Experiment gives ZnSe (F-43m) a defect level above the valence band of 1.75 eV (for Ti, donor (0/+), substitutional on cation site). Within HISS, Ti_Zn in zinc-blende ZnSe (μ_tot(q = +1) = 1 μB, μ_tot(q = 0) = 2 μB) (remark: this method missed its lab check) is found to have a (0/+1) defect level above the top of the valence band of 1.35 eV and a (0/+1) defect level below the bottom of the conduction band of 1.51 eV.

Within HSE06, Ru on C's site in Si2CN4 (Aea2) (remark: less sure for a partly filled d or f shell; a charge may not be stable; the carriers may be the host's own; the host's gap may be too narrow) is found to have a (+1/+2) defect level above the top of the valence band of 0.04 eV and a (+1/+2) defect level below the bottom of the conduction band of 5.74 eV.